Relaxed structures from a DFT study of these cases:
- Mo(CO)6 adsorbed on a full inhibitor layer of butyltrihydroxysilane (bound by Si(nBu)(OH)3 → SiC4H11O3* + ½ H2; 5.2 per nm²) on bare Mo(110)
- the reaction [C4H12O3Si]* + Mo(CO)6 → [C4H12O3Si]Mo(CO)5* + CO at a full inhibitor layer of butyltrihydroxysilane (bound by Si(nBu)(OH)3 → SiC4H11O3* + ½ H2; 5.2 per nm²) on bare Mo(110)
- the reaction Mo(CO)6 → Mo(CO)5* + CO* at a full inhibitor layer of butyltrihydroxysilane (bound by Si(nBu)(OH)3 → SiC4H11O3* + ½ H2; 5.2 per nm²) on bare Mo(110)
- Mo(CO)6 adsorbed on a full inhibitor layer of butyltrihydroxysilane (bound by Si(nBu)(OH)3 → SiC4H11O3* + ½ H2; 5.2 per nm²), less one molecule per cell, on bare Mo(110)
- the reaction Mo(CO)6 → Mo(CO)5* + CO* at a full inhibitor layer of butyltrihydroxysilane (bound by Si(nBu)(OH)3 → SiC4H11O3* + ½ H2; 5.2 per nm²), less one molecule per cell, on bare Mo(110)
- the reaction [C4H12O3Si]* + Mo(CO)6 → [C4H12O3Si]Mo(CO)5* + CO at a full inhibitor layer of butyltrihydroxysilane (bound by Si(nBu)(OH)3 → SiC4H11O3* + ½ H2; 5.2 per nm²), less one molecule per cell, on bare Mo(110)

They can include metastable forms and reference structures, such as a clean host or a free molecule. Learned potentials proposed many of the starting structures, and made any amorphous part.

A slab (C38H88Mo89O30Si8), relaxed in r2SCAN+rVV10 with the first 44 atoms held:
253
Lattice="12.9631 0 0 -6.1003 11.8623 0 0 0 32.5" pbc="T T F"
Mo 6.482 0 6
Mo 9.15 0.539 6
Mo 11.819 1.078 6
Mo 1.525 1.618 6
Mo 4.194 2.157 6
Mo 6.863 2.696 6
Mo 9.532 3.235 6
Mo -0.762 3.774 6
Mo 1.906 4.314 6
Mo 4.575 4.853 6
Mo 7.244 5.392 6
Mo -3.05 5.931 6
Mo -0.381 6.47 6
Mo 2.288 7.01 6
Mo 4.957 7.549 6
Mo 7.625 8.088 6
Mo -2.669 8.627 6
Mo 0 9.166 6
Mo 2.669 9.706 6
Mo 5.338 10.245 6
Mo -4.957 10.784 6
Mo -2.288 11.323 6
Mo 0 0 8.223
Mo 2.669 0.539 8.223
Mo 5.338 1.078 8.223
Mo 8.007 1.618 8.223
Mo 10.676 2.157 8.223
Mo 0.381 2.696 8.223
Mo 3.05 3.235 8.223
Mo 5.719 3.774 8.223
Mo 8.388 4.314 8.223
Mo -1.906 4.853 8.223
Mo 0.763 5.392 8.223
Mo 3.431 5.931 8.223
Mo 6.1 6.47 8.223
Mo 8.769 7.01 8.223
Mo -1.525 7.549 8.223
Mo 1.144 8.088 8.223
Mo 3.813 8.627 8.223
Mo 6.482 9.166 8.223
Mo -3.813 9.706 8.223
Mo -1.144 10.245 8.223
Mo 1.525 10.784 8.223
Mo 4.194 11.323 8.223
Mo 9.142 0.532 10.439
Mo 11.804 1.074 10.448
Mo 4.192 2.158 10.444
Mo 6.862 2.697 10.427
Mo 1.918 4.338 10.448
Mo 2.298 7.012 10.444
Mo -2.675 8.624 10.448
Mo -0.003 9.154 10.446
Mo -4.961 10.785 10.449
Mo -2.303 11.313 10.439
Mo 1.521 1.621 10.453
Mo 9.532 3.229 10.464
Mo -0.754 3.769 10.453
Mo 4.589 4.871 10.465
Mo 7.254 5.397 10.456
Mo -3.042 5.934 10.456
Mo -0.375 6.472 10.473
Mo 4.956 7.554 10.458
Mo 7.63 8.086 10.455
Mo 2.669 9.707 10.466
Mo 5.333 10.244 10.46
Mo 0.372 11.85 10.46
Mo 12.947 0.019 12.581
Mo 5.308 1.084 12.565
Mo 7.994 1.609 12.614
Mo 10.665 2.146 12.62
Mo 0.401 2.697 12.585
Mo 3.064 3.235 12.562
Mo 5.746 3.779 12.636
Mo 8.391 4.295 12.603
Mo -1.895 4.83 12.616
Mo 0.821 5.413 12.603
Mo 6.159 6.5 12.643
Mo 8.805 7.026 12.649
Mo 1.159 8.124 12.621
Mo 3.773 8.607 12.619
Mo 6.463 9.181 12.613
Mo -3.845 9.696 12.625
Mo -1.204 10.215 12.628
Mo 1.47 10.816 12.619
Mo 2.625 0.534 12.651
Mo 3.488 5.924 12.674
Mo -1.484 7.509 12.654
Mo 4.191 11.321 12.653
O 7.982 1.614 14.714
O 5.628 3.782 14.729
O -1.321 10.299 14.683
O 2.443 0.54 14.79
O 5.335 1.056 14.843
O 3.172 3.157 14.761
O -1.906 4.779 14.754
O 6.326 6.479 14.794
O -1.114 7.313 14.82
O 1.03 8.407 14.817
O 4.282 11.166 14.753
O 6.856 11.858 14.85
H 4.175 3.264 14.902
O 8.543 4.182 14.924
O 3.882 5.717 14.859
O 6.303 9.349 14.941
O -3.826 9.7 14.899
H 7.779 0.129 15.014
H 5.998 1.755 15.022
O 10.542 2.371 14.966
H 10.965 3.3 14.971
H 9.296 4.806 15.037
O 0.669 5.36 14.988
H 7.679 6.763 15.013
O 8.68 7.098 14.963
H 0.064 8.03 14.952
O 3.573 8.769 15.037
H 3.719 9.785 14.963
H -2.914 10.115 14.99
O 1.188 11.106 14.987
H -5.099 11.794 14.983
O 0.736 2.63 15.095
H 0.789 4.392 15.125
H 5.848 8.517 15.166
H -0.002 2.016 15.255
Si 8.958 2.64 15.442
Si 5.417 5.264 15.365
Si -0.906 5.826 15.433
Si 5.701 10.843 15.44
Si -0.407 11.377 15.418
Si 2.271 1.983 15.456
H 3.352 6.219 15.526
Si -3.938 8.393 15.933
Si 2.226 8.425 15.921
H -1.804 8.137 16.01
H 1.686 6.273 16.059
O 2.332 6.877 16.494
O -2.501 8.321 16.68
H 2.348 10.54 17.098
H -1.973 11.543 17.134
H 11.653 1.383 17.204
C 5.614 5.048 17.201
H 6.87 8.552 17.238
C -0.895 11.332 17.21
C 2.611 2.053 17.278
C 8.683 2.48 17.267
H 6.701 4.899 17.304
C -1.078 5.728 17.277
C 5.457 11.072 17.272
H 3.702 1.963 17.361
H 7.588 2.475 17.353
H 2.481 4.216 17.363
H -2.159 5.822 17.438
C 7.941 8.521 17.432
C 2.053 9.529 17.394
H 4.374 11.001 17.416
H 5.175 4.078 17.471
H -0.865 10.291 17.549
H 8.997 1.469 17.565
H -0.827 4.7 17.575
H 0.983 9.602 17.61
H 0.159 0.618 17.78
C 12.029 0.562 17.828
H 2.21 1.181 17.808
H 5.448 7.113 17.844
H -0.401 7.729 17.772
H -4.834 10.642 17.764
H 5.739 1.439 17.937
H 9.012 4.526 17.883
H 5.89 10.27 17.87
C 2.157 3.348 17.954
H 1.061 3.388 17.973
H 8.129 7.585 17.977
C 9.239 3.512 18.242
C 5.16 6.114 18.194
C -0.37 6.722 18.2
C 5.821 0.391 18.256
H 10.33 3.448 18.284
H 4.068 6.127 18.251
H 0.686 6.458 18.299
C -4.584 9.716 18.295
H 6.894 0.196 18.358
H -3.494 9.714 18.39
H 3.849 9.006 18.514
C 2.772 9.121 18.684
H 2.415 8.14 19.017
C 11.58 0.779 19.272
H 10.497 0.943 19.284
H 3.784 3.55 19.341
H -0.816 2.876 19.422
C 2.689 3.503 19.375
H 2.86 11.137 19.411
H 4.079 0.456 19.508
H 2.364 5.638 19.497
H 6.847 5.927 19.503
H -2.067 7.07 19.451
C 5.147 0.235 19.616
C 8.657 3.35 19.642
H 7.568 3.455 19.575
C 5.753 5.885 19.58
C -1.019 6.774 19.577
H 6.694 9.539 19.636
C 7.77 9.738 19.697
C 2.536 10.156 19.781
H 5.652 11.722 19.84
H 5.519 4.864 19.906
H -0.898 11.045 19.919
H 0.398 1.749 20.025
C -0.677 1.936 19.963
H 8.837 2.325 19.99
H 2.446 2.602 19.951
H -1.036 5.766 20.008
H 1.457 10.244 19.951
C 2.13 4.736 20.068
H -0.315 8.746 20.114
H -5.089 10.742 20.117
H 1.043 4.674 20.156
H 9.076 5.372 20.304
H 8.333 7.713 20.262
H 5.507 7.901 20.32
H 5.666 2.176 20.436
C -0.321 7.734 20.527
C 5.27 6.879 20.622
C 8.419 8.734 20.641
C 5.757 1.117 20.694
C 9.211 4.344 20.651
H 4.187 6.818 20.748
H 0.719 7.439 20.694
H 6.821 0.902 20.821
H 10.282 4.193 20.808
H -3.48 8.955 20.762
H -1.052 2.084 20.978
H 4.322 9.813 20.963
H 2.54 4.868 21.071
C 3.238 9.852 21.094
H -0.817 7.774 21.5
H 2.922 8.887 21.498
O 2.396 0.272 21.617
H 8.714 4.252 21.619
H 5.732 6.702 21.595
H 7.954 8.755 21.628
H 5.272 0.968 21.661
H 3.022 10.615 21.845
O 4.81 4.051 22.424
C 2.446 1.049 22.455
O 0.138 4.09 22.739
C 3.985 3.473 22.964
C 1.017 3.499 23.165
Mo 2.557 2.404 23.984
C 4.067 1.291 24.816
C 1.18 1.303 25.039
O 4.907 0.665 25.27
C 2.681 3.746 25.539
O 0.421 0.683 25.624
O 2.757 4.488 26.404

A slab (C38H88Mo89O30Si8), relaxed in r2SCAN+rVV10 with the first 44 atoms held:
253
Lattice="12.9631 0 0 -6.1003 11.8623 0 0 0 32.5" pbc="T T F"
Mo 6.482 0 6
Mo 9.15 0.539 6
Mo 11.819 1.078 6
Mo 1.525 1.618 6
Mo 4.194 2.157 6
Mo 6.863 2.696 6
Mo 9.532 3.235 6
Mo -0.762 3.774 6
Mo 1.906 4.314 6
Mo 4.575 4.853 6
Mo 7.244 5.392 6
Mo -3.05 5.931 6
Mo -0.381 6.47 6
Mo 2.288 7.01 6
Mo 4.957 7.549 6
Mo 7.625 8.088 6
Mo -2.669 8.627 6
Mo 0 9.166 6
Mo 2.669 9.706 6
Mo 5.338 10.245 6
Mo -4.957 10.784 6
Mo -2.288 11.323 6
Mo 0 0 8.223
Mo 2.669 0.539 8.223
Mo 5.338 1.078 8.223
Mo 8.007 1.618 8.223
Mo 10.676 2.157 8.223
Mo 0.381 2.696 8.223
Mo 3.05 3.235 8.223
Mo 5.719 3.774 8.223
Mo 8.388 4.314 8.223
Mo -1.906 4.853 8.223
Mo 0.763 5.392 8.223
Mo 3.431 5.931 8.223
Mo 6.1 6.47 8.223
Mo 8.769 7.01 8.223
Mo -1.525 7.549 8.223
Mo 1.144 8.088 8.223
Mo 3.813 8.627 8.223
Mo 6.482 9.166 8.223
Mo -3.813 9.706 8.223
Mo -1.144 10.245 8.223
Mo 1.525 10.784 8.223
Mo 4.194 11.323 8.223
Mo 9.143 0.533 10.441
Mo 11.809 1.08 10.444
Mo 4.196 2.157 10.434
Mo 6.864 2.702 10.433
Mo 1.918 4.325 10.447
Mo 7.258 5.407 10.448
Mo -2.677 8.621 10.45
Mo -0.005 9.149 10.448
Mo -4.969 10.777 10.444
Mo -2.302 11.309 10.435
Mo 1.521 1.618 10.452
Mo 9.535 3.235 10.461
Mo -0.754 3.771 10.451
Mo 4.588 4.87 10.465
Mo -3.041 5.94 10.457
Mo -0.375 6.472 10.476
Mo 2.305 7.016 10.456
Mo 4.962 7.558 10.455
Mo 7.626 8.086 10.461
Mo 2.663 9.702 10.462
Mo 5.328 10.241 10.474
Mo 0.37 11.849 10.459
Mo -0.013 0.025 12.624
Mo 2.655 0.532 12.573
Mo 5.315 1.073 12.57
Mo 7.992 1.617 12.599
Mo 10.654 2.161 12.621
Mo 0.401 2.681 12.586
Mo 3.073 3.217 12.598
Mo 5.752 3.785 12.575
Mo 8.397 4.318 12.605
Mo -1.9 4.83 12.626
Mo 0.814 5.391 12.608
Mo 3.489 5.923 12.633
Mo 1.18 8.115 12.635
Mo 6.448 9.193 12.626
Mo -3.85 9.693 12.629
Mo -1.204 10.205 12.62
Mo 1.462 10.807 12.618
Mo 4.175 11.336 12.603
Mo 6.136 6.507 12.663
Mo 8.787 7.035 12.651
Mo -1.47 7.507 12.678
Mo 3.768 8.613 12.705
O -0.045 0.088 14.749
O 7.933 1.635 14.72
O -1.329 10.267 14.685
O 2.551 0.573 14.844
O 3.125 3.156 14.773
O 5.686 3.801 14.837
O -1.906 4.788 14.759
O 6.198 6.467 14.807
O -1.062 7.301 14.809
O 1.171 8.354 14.817
O 5.435 1.045 14.869
H 6.311 1.528 14.93
O 8.545 4.227 14.887
H 3.291 4.615 14.946
O 0.675 5.289 14.889
O 3.726 5.54 14.939
O 8.618 7.13 14.948
O 3.682 8.715 14.868
O 6.256 9.389 14.938
O -3.808 9.729 14.947
H 3.816 10.258 14.919
O 4.248 11.181 14.872
H 7.797 0.059 15.025
H 0.044 1.662 15.028
O 10.48 2.359 14.977
O 0.609 2.498 14.993
H 4.913 3.2 14.969
H 10.962 3.248 15.012
H 0.736 4.326 15.04
H 9.347 4.802 14.993
H 7.65 6.806 15.03
H 0.236 8.025 15.023
H -2.832 10.029 14.989
O 1.189 11.063 14.964
H -4.255 11.771 15.003
H 5.546 8.725 15.094
Si 8.905 2.682 15.437
Si -0.847 5.812 15.417
Si 5.797 10.935 15.434
Si -0.404 11.337 15.419
Si 2.169 2.073 15.451
Si 5.309 5.32 15.462
Si 2.444 8.426 15.885
H -1.809 8.065 15.966
Si -3.954 8.394 15.953
H 2.746 6.295 16.088
O -2.501 8.262 16.647
O 2.508 7.02 16.695
H 2.755 10.627 16.956
C 8.549 2.628 17.249
C -0.872 11.282 17.215
H -1.965 11.408 17.157
H -0.696 1.394 17.289
C 2.353 2.008 17.286
H 7.452 2.695 17.279
C 5.505 5.088 17.296
C -1.002 5.725 17.261
H 6.888 8.693 17.269
C 2.307 9.678 17.269
C 5.895 11.096 17.274
H 6.589 4.927 17.406
H -2.077 5.859 17.427
H 1.246 9.903 17.407
H 3.403 1.741 17.467
H 5.057 4.112 17.539
C 7.92 8.401 17.455
H 6.92 10.81 17.527
H 8.778 1.628 17.637
H 2.541 4.154 17.577
H -0.788 4.693 17.569
H -0.752 10.258 17.589
H 1.765 1.174 17.693
H 7.878 7.34 17.748
H -0.223 7.705 17.701
H 10.676 0.878 17.783
H 5.64 1.451 17.83
H 8.925 4.695 17.754
H 5.254 10.36 17.771
C 11.737 0.624 17.864
H 0.951 3.522 17.929
C 2.019 3.301 18.032
H 5.425 7.118 18.047
C 5.792 0.43 18.207
H 10.214 3.611 18.222
C 9.125 3.698 18.169
C -0.249 6.708 18.159
H 6.876 0.308 18.303
C 5.037 6.128 18.314
H 3.951 6.225 18.275
H 0.794 6.401 18.258
H -4.291 10.249 18.335
H 3.938 8.977 18.535
C -4.426 9.194 18.617
C 2.881 9.256 18.625
H -3.415 8.823 18.805
H 2.376 8.351 18.976
C 12.18 0.698 19.323
H 3.187 11.285 19.275
H 0.285 0.454 19.375
H -0.575 2.856 19.398
H -1.933 7.175 19.393
H 4.063 0.453 19.482
C 2.387 3.23 19.51
H 7.441 3.709 19.487
C -0.901 6.831 19.53
C 5.146 0.307 19.583
H 3.467 3.06 19.592
C 8.529 3.614 19.569
C 5.478 5.786 19.733
H 6.714 9.506 19.715
C 2.734 10.364 19.666
H 2.424 5.371 19.806
H 6.572 5.761 19.775
H 1.667 10.585 19.796
C 7.723 9.119 19.9
H -0.824 11.143 19.949
H 5.569 11.774 19.893
C -1.041 2.049 19.97
H 10.853 2.256 20.024
H 1.908 2.35 19.956
H 8.706 2.609 19.97
H 5.143 4.769 19.975
H -0.973 5.836 19.986
H -0.069 8.771 20.013
H 8.955 5.668 20.115
H 5.608 2.322 20.243
H 7.599 8.065 20.175
C 1.997 4.483 20.277
H 0.912 4.611 20.29
C 9.074 4.661 20.526
C -0.158 7.777 20.46
C 5.708 1.292 20.596
H 5.302 7.772 20.57
H 10.141 4.51 20.709
H 0.856 7.417 20.661
H 6.773 1.113 20.769
H 3.859 6.789 20.774
C 4.951 6.76 20.775
H -4.469 10.937 20.799
H 4.423 9.835 20.924
H -0.647 2.092 20.988
C -4.592 9.879 21.048
C 3.351 10.026 21.015
H 2.344 4.451 21.312
H -3.599 9.478 21.268
H -0.668 7.89 21.419
H 2.893 9.132 21.447
H 8.562 4.63 21.49
H 5.19 1.22 21.555
H 3.224 10.844 21.728
H 5.278 6.491 21.782
H 7.775 9.819 21.961
O 9.541 1.849 22.362
O 0.187 10.44 22.424
C 8.873 1.351 23.144
C 0.692 11.129 23.182
O 5.499 2.733 24.078
C 6.282 1.923 24.262
Mo 7.702 0.471 24.576
C 3.045 10.892 24.824
O 3.848 10.09 24.944
C 8.599 1.644 26.004
C 0.447 11.472 26.044
O 9.104 2.293 26.795
O -0.194 11 26.862

A slab (C32H88Mo88O24Si8), relaxed in r2SCAN+rVV10 with the first 44 atoms held:
240
Lattice="12.9631 0 0 -6.1003 11.8623 0 0 0 30" pbc="T T F"
Mo 6.482 0 6
Mo 9.15 0.539 6
Mo 11.819 1.078 6
Mo 1.525 1.618 6
Mo 4.194 2.157 6
Mo 6.863 2.696 6
Mo 9.532 3.235 6
Mo -0.762 3.774 6
Mo 1.906 4.314 6
Mo 4.575 4.853 6
Mo 7.244 5.392 6
Mo -3.05 5.931 6
Mo -0.381 6.47 6
Mo 2.288 7.01 6
Mo 4.957 7.549 6
Mo 7.625 8.088 6
Mo -2.669 8.627 6
Mo 0 9.166 6
Mo 2.669 9.706 6
Mo 5.338 10.245 6
Mo -4.957 10.784 6
Mo -2.288 11.323 6
Mo 0 0 8.223
Mo 2.669 0.539 8.223
Mo 5.338 1.078 8.223
Mo 8.007 1.618 8.223
Mo 10.676 2.157 8.223
Mo 0.381 2.696 8.223
Mo 3.05 3.235 8.223
Mo 5.719 3.774 8.223
Mo 8.388 4.314 8.223
Mo -1.906 4.853 8.223
Mo 0.763 5.392 8.223
Mo 3.431 5.931 8.223
Mo 6.1 6.47 8.223
Mo 8.769 7.01 8.223
Mo -1.525 7.549 8.223
Mo 1.144 8.088 8.223
Mo 3.813 8.627 8.223
Mo 6.482 9.166 8.223
Mo -3.813 9.706 8.223
Mo -1.144 10.245 8.223
Mo 1.525 10.784 8.223
Mo 4.194 11.323 8.223
Mo 9.143 0.534 10.441
Mo 11.809 1.08 10.444
Mo 4.196 2.157 10.434
Mo 6.864 2.702 10.433
Mo 1.918 4.325 10.448
Mo 7.258 5.406 10.449
Mo -2.677 8.621 10.45
Mo -0.005 9.148 10.447
Mo -4.969 10.777 10.444
Mo -2.302 11.309 10.434
Mo 1.521 1.618 10.452
Mo 9.535 3.235 10.463
Mo -0.755 3.771 10.452
Mo 4.588 4.87 10.465
Mo -3.041 5.939 10.459
Mo -0.376 6.471 10.476
Mo 2.305 7.016 10.455
Mo 4.962 7.558 10.455
Mo 7.626 8.085 10.461
Mo 2.663 9.702 10.461
Mo 5.328 10.241 10.474
Mo 0.37 11.85 10.459
Mo -0.013 0.026 12.623
Mo 2.655 0.532 12.572
Mo 5.315 1.074 12.57
Mo 7.992 1.617 12.599
Mo 10.654 2.161 12.622
Mo 0.401 2.682 12.587
Mo 3.073 3.217 12.599
Mo 5.752 3.785 12.575
Mo 8.397 4.318 12.607
Mo -1.9 4.83 12.63
Mo 0.813 5.391 12.609
Mo 3.488 5.922 12.633
Mo 1.179 8.114 12.633
Mo 6.448 9.194 12.626
Mo -3.851 9.694 12.628
Mo -1.205 10.205 12.618
Mo 1.462 10.807 12.617
Mo 4.174 11.336 12.602
Mo 6.136 6.506 12.662
Mo 8.787 7.035 12.651
Mo -1.471 7.506 12.68
Mo 3.769 8.613 12.703
O -0.046 0.092 14.747
O 7.932 1.633 14.721
O -1.331 10.267 14.683
O 2.554 0.573 14.841
O 3.125 3.155 14.776
O 5.687 3.8 14.837
O -1.907 4.788 14.766
O 6.198 6.467 14.807
O -1.062 7.301 14.811
O 1.173 8.353 14.814
O 5.434 1.046 14.869
H 6.311 1.527 14.93
O 8.546 4.224 14.894
H 3.291 4.613 14.947
O 0.674 5.288 14.893
O 3.726 5.538 14.938
O 8.616 7.132 14.947
O 3.684 8.714 14.864
O 6.256 9.393 14.939
O -3.808 9.732 14.947
H 3.818 10.256 14.917
O 4.247 11.181 14.872
H 7.794 0.057 15.025
H 0.045 1.659 15.024
O 10.479 2.357 14.981
O 0.608 2.497 14.992
H 4.915 3.199 14.971
H 10.961 3.245 15.016
H 0.733 4.324 15.04
H 9.35 4.797 14.997
H 7.648 6.808 15.029
H 0.238 8.024 15.021
H -2.83 10.027 14.986
O 1.185 11.062 14.962
H -4.24 11.762 15.008
H 5.547 8.729 15.094
Si 2.167 2.071 15.45
Si 8.903 2.678 15.441
Si -0.847 5.813 15.422
Si 5.797 10.94 15.433
Si -0.408 11.337 15.418
Si 5.309 5.319 15.461
Si 2.447 8.426 15.881
H -1.81 8.064 15.965
Si -3.955 8.396 15.952
H 2.749 6.295 16.086
O -2.503 8.263 16.646
O 2.51 7.02 16.692
H 2.753 10.631 16.941
C -0.878 11.278 17.213
H -1.971 11.402 17.154
H -0.695 1.401 17.311
C 2.347 1.999 17.286
C 8.549 2.616 17.254
H 7.453 2.692 17.289
C 5.504 5.089 17.295
C -0.997 5.736 17.269
H 6.887 8.699 17.269
C 2.31 9.681 17.259
C 5.899 11.102 17.273
H 6.587 4.928 17.408
H -2.071 5.869 17.439
H 1.248 9.903 17.399
H 3.399 1.741 17.468
H 5.054 4.114 17.541
C 7.918 8.405 17.454
H 6.926 10.816 17.52
H 8.773 1.613 17.636
H 2.506 4.147 17.579
H -0.778 4.707 17.584
H -0.758 10.252 17.581
H 1.767 1.158 17.688
H 7.874 7.343 17.746
H -0.214 7.719 17.686
H 10.678 0.876 17.799
H 8.952 4.678 17.754
H 5.263 10.36 17.769
C 11.739 0.623 17.877
H 5.624 1.443 17.851
H 0.928 3.491 17.941
C 2 3.286 18.037
H 5.422 7.122 18.036
C 5.783 0.418 18.214
H 10.228 3.578 18.223
C 9.139 3.679 18.173
C -0.239 6.728 18.155
H 6.869 0.302 18.302
C 5.035 6.134 18.309
H 3.948 6.229 18.268
H 0.804 6.421 18.251
H -4.29 10.251 18.336
H 3.946 8.999 18.532
C -4.425 9.196 18.615
C 2.887 9.272 18.618
H -3.414 8.824 18.801
H 2.387 8.367 18.977
H 3.187 11.306 19.248
C 12.183 0.675 19.337
H 0.293 0.451 19.381
H -1.91 7.221 19.398
H 4.065 0.43 19.503
H -0.621 2.837 19.469
C 2.378 3.22 19.512
H 7.46 3.711 19.498
C -0.881 6.869 19.529
C 5.147 0.275 19.593
H 3.459 3.056 19.588
C 8.548 3.614 19.575
C 2.729 10.39 19.646
C 5.472 5.801 19.731
H 6.719 9.508 19.72
H 2.411 5.362 19.8
H 6.566 5.778 19.777
H 1.661 10.614 19.754
C 7.728 9.119 19.901
H -0.828 11.102 19.934
H 5.589 11.728 19.887
C 11.902 2.002 20.023
H 1.906 2.34 19.965
H 8.723 2.615 19.992
H 5.137 4.785 19.978
H -0.957 5.879 19.995
H -0.017 8.801 19.984
H 10.828 2.184 20.092
H 8.966 5.677 20.089
H 7.602 8.065 20.175
H 5.622 2.27 20.297
C 1.986 4.475 20.276
H 0.901 4.602 20.29
C -0.118 7.814 20.445
C 9.102 4.677 20.511
H 5.283 7.795 20.547
C 5.729 1.232 20.622
H 0.891 7.44 20.643
H 10.174 4.539 20.671
H 6.796 1.046 20.769
H 3.846 6.806 20.759
C 4.938 6.783 20.762
H -4.454 10.932 20.799
H 4.395 9.894 20.946
H -0.654 2.026 21.036
C -4.581 9.875 21.048
C 3.32 10.075 21.012
H 2.335 4.448 21.31
H -3.589 9.47 21.264
H -0.62 7.945 21.406
H 2.863 9.179 21.441
H 8.61 4.654 21.485
H 5.234 1.133 21.59
H 3.164 10.898 21.712
H 5.265 6.526 21.772
H 7.789 9.818 21.962
